First-principles data

An O atom (neighbours Zn at 1.96 Å (which has 4 O), Ga at 2.07 Å (5 O), In at 2.28 Å (6 O), In at 2.31 Å (5 O); 2.84 Å from the defect) at an O vacancy holding two H (charge +1; as one H on metal and a hydroxyl; the missing O was bonded to 1 In and 2 Ga; nearest metals Ga at 2.0 Å, Ga at 2.2 Å, In at 2.3 Å, Zn at 2.9 Å and Zn at 3.0 Å) in amorphous InGaZnO4 (a-InGaZnO4) was studied in HSE06 on r2SCAN geometries (remark: not checked against measurements; a learned potential made the glass; it may ionize in a larger cell; this form is never the stable one in HSE06), where its ¹⁷O isotropic hyperfine coupling constant equals -73.1 MHz, its oxygen-17 principal hyperfine parameter A of smallest magnitude equals -64.8 MHz, its ¹⁷O hyperfine coupling A_yy (intermediate-magnitude principal value) equals -64.9 MHz and its largest-magnitude ¹⁷O A-tensor principal component equals -89.7 MHz.